Relaxed structures from a DFT study of these cases:
- interstitial I in TiC (Fm-3m); I takes a site of C and pushes that atom out
- a neutral C vacancy in TiC (Fm-3m)
- I trapped at a vacancy of C in TiC (Fm-3m)
- a neutral Ti vacancy in TiC (Fm-3m); reconstructed, with host C displaced off the lattice sites
- I trapped at a vacancy of Ti in TiC (Fm-3m)
- I migration by the interstitial mechanism in TiC (Fm-3m); at rest I takes a site of C and pushes that atom out

They can include metastable forms, forms that only their symmetry keeps from distorting, and reference structures, such as a clean host or a free molecule. Many lattices were held, and may come from another functional. Learned potentials proposed many of the starting structures, and made any amorphous part.

A supercell (64 C, 1 I and 64 Ti atoms), relaxed in r2SCAN:
129
Lattice="0 8.6642 8.6642 8.6642 0 8.6642 8.6642 8.6642 0" pbc="T T T"
I 2.137 2.235 2.136
C 4.441 4.351 2.195
C 6.516 6.505 2.167
Ti 4.406 6.575 2.181
C 8.642 8.65 2.16
Ti 2.474 4.672 2.474
C 6.518 4.334 4.331
Ti 6.508 6.511 4.343
C 8.665 6.5 4.329
Ti 4.348 8.681 4.347
C 6.497 8.665 4.34
Ti 8.656 8.658 4.345
C 8.651 10.835 4.333
C 4.361 2.153 4.36
Ti 4.403 4.339 4.402
C 2.196 4.351 4.441
C 4.36 6.522 4.36
Ti 10.829 6.477 4.356
Ti 2.182 6.575 4.406
C 10.833 8.648 4.35
Ti 8.681 13.005 4.374
Ti 10.852 10.818 4.621
C 8.639 4.319 6.419
C 6.478 2.142 6.478
C 4.332 4.334 6.517
Ti 6.455 4.33 6.455
C 2.167 6.505 6.516
Ti 4.343 6.511 6.508
C 6.494 6.503 6.494
Ti 8.648 6.506 6.487
C 10.823 6.491 6.516
Ti 10.83 8.636 6.528
C 12.994 8.646 6.504
C 4.341 8.665 6.496
Ti 6.497 8.669 6.497
C 8.658 8.662 6.499
C 6.497 10.833 6.496
Ti 8.64 10.827 6.523
Ti 13.016 10.813 6.525
C 8.655 12.997 6.49
C 10.825 10.823 6.578
Ti 10.833 13.015 6.553
Ti 8.423 4.222 8.422
C 8.602 2.123 8.602
C 6.419 4.319 8.639
Ti 6.488 6.507 8.647
C 8.62 6.532 8.62
C 2.161 8.65 8.642
Ti 6.524 10.827 8.64
Ti 15.089 10.784 8.62
C 4.329 6.5 8.665
C 12.994 6.502 8.668
Ti 10.824 6.556 8.679
C 15.144 8.643 8.65
Ti 4.345 8.658 8.656
C 6.499 8.662 8.657
Ti 8.66 8.667 8.66
C 10.83 8.668 8.664
Ti 12.993 8.658 8.658
C 4.334 10.835 8.65
C 8.659 10.832 8.658
Ti 10.824 10.829 8.691
C 12.978 10.822 8.665
Ti 4.374 13.005 8.68
C 6.491 12.997 8.654
Ti 8.663 12.997 8.662
C 10.82 12.995 8.677
Ti 12.975 12.997 8.661
Ti 10.828 15.138 8.651
C 8.656 15.153 8.655
C 10.696 4.336 8.778
C 9.751 4.75 9.751
C 8.779 4.336 10.696
Ti 4.357 6.478 10.829
C 6.517 6.491 10.823
Ti 8.679 6.556 10.823
C 4.35 8.648 10.832
Ti 6.529 8.636 10.829
Ti 15.129 8.632 10.83
C 8.664 8.668 10.829
Ti 10.834 8.703 10.834
C 13.007 8.682 10.835
Ti 17.007 10.742 10.797
C 6.579 10.823 10.825
Ti 8.691 10.829 10.824
C 10.831 10.844 10.83
Ti 12.961 10.83 10.832
C 15.069 10.832 10.824
Ti 6.554 13.015 10.833
C 8.678 12.995 10.819
Ti 10.83 12.977 10.83
C 13.007 12.999 10.835
Ti 15.103 13.015 10.804
Ti 8.651 15.138 10.828
C 10.836 15.101 10.836
Ti 10.839 17.07 10.839
C 10.902 6.646 10.902
Ti 4.622 10.818 10.851
Ti 6.505 6.487 12.993
C 8.669 6.502 12.993
C 6.504 8.646 12.993
Ti 8.658 8.658 12.992
C 10.835 8.682 13.006
Ti 6.525 10.813 13.015
C 8.665 10.822 12.978
Ti 10.832 10.83 12.961
C 12.998 10.838 12.998
Ti 15.143 10.842 13.016
Ti 8.661 12.997 12.974
C 10.836 12.999 13.007
Ti 12.998 13.001 12.997
C 15.179 12.999 12.979
C 13.004 15.153 13.004
Ti 13.007 17.311 13.006
C 8.651 8.643 15.144
Ti 10.83 8.632 15.128
Ti 8.62 10.784 15.088
C 10.824 10.832 15.068
Ti 13.016 10.842 15.142
Ti 10.804 13.015 15.103
C 12.979 12.999 15.178
Ti 15.163 13.004 15.163
Ti 12.993 15.151 15.168
C 15.158 15.151 15.158
Ti 17.317 15.159 15.163
Ti 15.151 17.303 15.151
Ti 10.798 10.742 17.006
Ti 15.163 15.159 17.317
Ti 17.304 17.294 17.304

A supercell (63 C, 1 I and 64 Ti atoms), relaxed in r2SCAN:
128
Lattice="0 8.6642 8.6642 8.6642 0 8.6642 8.6642 8.6642 0" pbc="T T T"
I 2.165 2.165 2.166
C 4.354 4.354 2.168
Ti 6.525 4.361 2.167
Ti 4.36 6.525 2.167
C 6.498 6.498 2.166
Ti 8.635 6.47 2.165
Ti 6.47 8.635 2.165
C 8.642 8.643 2.164
Ti 4.346 4.347 4.347
C 6.505 4.338 4.339
Ti 8.661 4.335 4.336
C 4.338 6.505 4.339
Ti 6.5 6.5 4.342
C 8.659 6.492 4.338
Ti 4.335 8.661 4.336
C 6.492 8.659 4.338
Ti 8.656 8.656 4.341
C 4.354 2.168 4.354
Ti 6.525 2.167 4.361
C 2.168 4.354 4.354
Ti 2.166 6.525 4.361
C 10.83 8.646 4.35
C 8.646 10.83 4.35
Ti 10.84 10.841 4.628
Ti 4.36 2.166 6.526
C 6.498 2.166 6.498
Ti 8.635 2.165 6.471
C 4.338 4.338 6.506
Ti 6.5 4.342 6.5
C 8.659 4.337 6.493
Ti 2.166 4.361 6.526
C 2.165 6.498 6.498
Ti 4.341 6.5 6.501
C 6.499 6.499 6.5
Ti 8.657 6.499 6.5
C 10.83 6.498 6.498
Ti 2.164 8.635 6.471
Ti 10.83 8.641 6.525
C 4.337 8.659 6.493
Ti 6.499 8.658 6.5
C 8.659 8.659 6.505
C 13 8.658 6.504
C 6.497 10.83 6.498
Ti 8.641 10.831 6.525
C 8.658 13.001 6.504
C 10.828 10.828 6.582
Ti 6.47 2.165 8.636
C 8.642 2.164 8.643
C 10.83 4.349 8.647
Ti 2.164 6.47 8.636
Ti 10.83 6.524 8.641
C 2.163 8.642 8.643
C 4.349 10.83 8.646
Ti 6.524 10.831 8.641
Ti 4.335 4.335 8.662
C 6.492 4.337 8.66
Ti 8.656 4.341 8.657
C 4.337 6.492 8.66
Ti 6.499 6.499 8.658
C 8.659 6.504 8.66
C 13 6.503 8.659
Ti 4.34 8.656 8.657
C 6.504 8.659 8.66
Ti 8.662 8.662 8.663
C 10.83 8.664 8.665
Ti 12.998 8.66 8.661
C 15.154 8.657 8.658
C 8.664 10.83 8.665
Ti 10.832 10.832 8.69
C 12.994 10.83 8.666
C 6.503 13.001 8.659
Ti 8.66 12.998 8.661
C 10.83 12.994 8.666
C 8.657 15.154 8.658
C 8.646 4.35 10.83
Ti 10.841 4.627 10.841
C 6.498 6.498 10.83
Ti 8.641 6.524 10.831
C 10.828 6.581 10.828
C 4.349 8.646 10.831
Ti 6.524 8.641 10.831
C 8.664 8.664 10.831
Ti 10.832 8.689 10.833
C 12.994 8.666 10.83
Ti 4.627 10.841 10.841
C 6.581 10.828 10.828
Ti 8.689 10.832 10.833
C 10.829 10.83 10.83
Ti 12.97 10.828 10.828
C 15.077 10.832 10.832
Ti 17.031 10.82 10.82
C 8.665 12.994 10.83
Ti 10.827 12.97 10.828
C 12.995 12.996 10.83
Ti 15.135 13.019 10.83
C 10.832 15.078 10.832
Ti 13.019 15.135 10.83
Ti 10.819 17.032 10.82
C 8.658 6.503 13.001
C 6.503 8.658 13.001
Ti 8.66 8.661 12.999
C 10.83 8.666 12.995
C 8.665 10.83 12.995
Ti 10.827 10.828 12.971
C 12.995 10.829 12.996
Ti 15.135 10.829 13.02
C 10.829 12.996 12.996
Ti 12.997 12.997 12.998
C 15.155 13.001 13.001
Ti 17.319 13.003 13.004
Ti 10.829 15.136 13.02
C 13 15.156 13.001
Ti 15.16 15.161 13.003
Ti 13.003 17.319 13.004
C 10.832 10.832 15.079
Ti 13.019 10.829 15.136
Ti 10.829 13.019 15.136
C 8.657 8.657 15.155
C 13 13.001 15.156
Ti 15.16 13.002 15.161
Ti 13.002 15.161 15.161
C 15.16 15.161 15.161
Ti 17.318 15.16 15.16
Ti 15.159 17.318 15.16
Ti 10.819 10.82 17.033
Ti 13.003 13.003 17.32
Ti 15.159 15.16 17.318
Ti 17.313 17.313 17.314

A supercell (64 C, 1 I and 63 Ti atoms), relaxed in r2SCAN:
128
Lattice="0 8.6642 8.6642 8.6642 0 8.6642 8.6642 8.6642 0" pbc="T T T"
Ti 2.2 2.201 0.002
Ti 4.331 4.332 0
I 8.662 8.663 0
Ti 2.2 0.001 2.201
Ti 0.001 2.201 2.201
C 2.167 2.167 2.168
Ti 4.337 2.169 2.17
Ti 2.169 4.337 2.169
C 4.331 4.332 2.168
Ti 6.494 4.327 2.169
Ti 4.326 6.494 2.169
C 6.496 6.496 2.167
Ti 8.663 6.465 2.199
Ti 6.464 8.664 2.199
C 8.664 8.665 2.211
Ti 4.331 0 4.332
Ti 2.169 2.169 4.338
C 4.331 2.167 4.332
Ti 6.494 2.168 4.327
Ti -0.001 4.332 4.332
C 2.167 4.332 4.332
Ti 4.332 4.332 4.332
C 6.495 4.332 4.332
Ti 8.663 4.332 4.332
Ti 2.168 6.495 4.327
C 4.331 6.496 4.332
Ti 6.495 6.495 4.337
C 8.663 6.494 4.338
Ti 10.832 6.495 4.336
Ti 4.331 8.664 4.332
C 6.494 8.664 4.338
C 10.832 8.664 4.339
C 8.663 10.833 4.339
Ti 8.664 8.665 4.356
Ti 4.326 2.168 6.495
C 6.496 2.167 6.497
Ti 8.663 2.199 6.465
Ti 2.168 4.327 6.495
C 4.331 4.332 6.496
Ti 6.495 4.337 6.495
C 8.663 4.338 6.494
Ti 10.832 4.336 6.495
C 2.166 6.496 6.497
Ti 4.336 6.495 6.495
C 6.498 6.498 6.498
Ti 8.664 6.5 6.501
C 10.828 6.498 6.499
Ti 12.989 6.494 6.494
Ti 2.198 8.663 6.465
C 4.337 8.663 6.494
Ti 6.5 8.664 6.501
C 8.663 8.663 6.498
Ti 10.828 8.664 6.499
C 12.988 8.664 6.495
Ti 15.126 8.662 6.463
C 6.498 10.829 6.498
Ti 8.663 10.828 6.499
C 10.829 10.829 6.499
C 8.663 12.989 6.495
Ti 6.464 2.199 8.664
C 8.664 2.212 8.665
Ti 4.331 4.332 8.664
C 6.493 4.338 8.664
C 10.832 4.339 8.664
Ti 8.664 4.356 8.665
Ti 2.198 6.465 8.664
C 4.337 6.494 8.664
Ti 6.5 6.5 8.664
C 8.663 6.498 8.663
Ti 10.828 6.499 8.664
C 12.988 6.494 8.664
Ti 15.126 6.462 8.662
C 2.211 8.665 8.665
Ti 4.355 8.665 8.665
C 6.498 8.663 8.663
Ti 8.663 8.664 8.664
C 10.829 8.664 8.664
Ti 12.971 8.663 8.663
C 15.116 8.662 8.663
C 4.338 10.833 8.664
Ti 6.499 10.828 8.664
C 8.664 10.829 8.664
Ti 10.826 10.827 8.663
C 12.989 10.833 8.664
C 6.494 12.989 8.664
Ti 8.662 12.971 8.663
C 10.833 12.99 8.664
C 8.662 15.117 8.663
C 8.663 4.339 10.833
C 6.498 6.498 10.829
Ti 8.663 6.499 10.828
C 10.829 6.499 10.829
C 4.338 8.664 10.833
Ti 6.499 8.664 10.829
C 8.664 8.664 10.83
Ti 10.826 8.663 10.827
C 12.989 8.664 10.834
C 6.498 10.829 10.829
Ti 8.663 10.827 10.827
C 10.829 10.829 10.829
Ti 12.99 10.832 10.832
C 15.16 10.831 10.831
C 8.663 12.99 10.834
Ti 10.832 12.991 10.832
C 12.995 12.996 10.831
Ti 15.158 13 10.833
C 10.831 15.161 10.831
Ti 13 15.159 10.833
C 8.663 6.494 12.989
C 6.494 8.664 12.989
Ti 8.662 8.662 12.972
C 10.833 8.664 12.99
C 8.663 10.833 12.99
Ti 10.832 10.832 12.991
C 12.995 10.831 12.996
Ti 15.158 10.833 13.001
C 10.831 12.996 12.996
Ti 12.995 12.995 12.995
C 15.159 12.995 12.996
C 12.995 15.16 12.996
Ti 15.157 15.158 12.99
C 8.662 8.662 15.116
Ti 17.326 15.127 15.127
C 10.831 10.831 15.161
Ti 13 10.833 15.159
C 12.995 12.995 15.16
Ti 15.157 12.99 15.158
C 15.159 15.16 15.16
